cubic CrIr3 (No. 221) | PBEsol+DMFT | maximum long-time d-shell magnetic moment in the paramagnetic phase 1.099 Bohr magnetons | largest instantaneous d-shell moment m_inst 2.307 Bohr magnetons
monoclinic CrWN2 (No. 8), neutral Cr-on-N antisite defect (Cr_N) (site 1 of 2), 32-atom supercell | PBEsol+DMFT | maximum long-time d-shell magnetic moment in the paramagnetic phase 1.708 Bohr magnetons | largest instantaneous d-shell moment m_inst 2.431 Bohr magnetons